Simulation summary

Compound	Symmetry	System	Method	Remark	Result	measured
trigonal HfNbCN	P3m1	-	r2SCAN meta-GGA	-	electron-phonon resistivity at 300 K 25.8 μΩ-cm	-
H2CdO2	P-3m1	-2.4% biaxial strain in the (0001) plane	DFT-LDA	doubtful	harmonic average of the effective mass of holes over crystal directions 1.023 m_0	-
face-centered cubic titanium	-	-	DFT (PBEsol)	-	a-axis length 4.057 Å; density 4.762 g/cm³; average nearest-neighbour interatomic distance 2.869 Å; shortest Ti–neighbor distance in the first coordination shell 2.869 Å; maximum first-shell bond length around titanium 2.869 Å	Ti (P63/mmc): density = 4.5 g/cm³ (298 K); Ti (fcc, Fm-3m): a = 4.02 Å (film, nanostructure, nanocrystalline, initial growth stage, ion-beam sputtered)
cubic trimolybdenum silicide (Mo3Si)	Pm-3n	lattice parameters set to V3Si values	DFT (PBEsol)	-	theoretical bandgap energy 0.00 eV	unstrained Mo3Si (Pm-3n): band gap = 0 eV (a metal, no gap)